With r2SCAN+rVV10, we obtain for MnCo2Al (Fm-3m, No. 225) (remark: doubtful: the average over energy may be far from the value at the Fermi level itself, and can even change the other way) a density of states within about 0.4 eV of the Fermi level of 0.768 states/eV per atom. With BEEF-vdW, we obtain for Ti2V4MoWGe4 (Cm, No. 8) (lattice parameters set to Ti2V4MoWSi4 values) a density of states within about 0.4 eV of the Fermi level of 0.698 states/eV per atom. Calculations on Ti2TaMoC3 (P-1) (+1% biaxial strain in the (010) plane, other dimensions held) with GGA-PBEsol yield a density of states within about 0.4 eV of the Fermi level of 0.436 states/eV per atom, an energy relative to the unstrained cell of 3.906 meV/atom and a mean in-plane stress, positive in tension of 5.293 GPa. With optB86b-vdW, we obtain for Au8Mg3 (C2/m) a density of states within about 0.4 eV of the Fermi level of 0.269 states/eV per atom. Calculations on LaPdMnGe2 (I-4m2) (spins up-up-down) with GGA-PBEsol yield a density of states within about 0.4 eV of the Fermi level of 0.574 states/eV per atom, a spin polarisation near the Fermi level of -1.53 % and a largest spin moment on one atom of 3.247 μB. Calculations on Ta4WTe10 (R3m) with rVV10 yield a density of states within about 0.4 eV of the Fermi level of 0.616 states/eV per atom. With GGA-PBEsol, we obtain for HfCoPdIn (P4/nmm) (remark: doubtful) a density of states within about 0.4 eV of the Fermi level of 0.603 states/eV per atom, a spin polarisation near the Fermi level of 1.15 % and a largest spin moment on one atom of 0.720 μB. Calculations on ScNi2Si3 (I4/mmm, No. 139) (+3% strain along [100], no Poisson relaxation) with r²SCAN yield a density of states within about 0.4 eV of the Fermi level of 0.468 states/eV per atom, an energy relative to the unstrained cell of 9.139 meV/atom and a uniaxial stress, positive in tension of 6.996 GPa.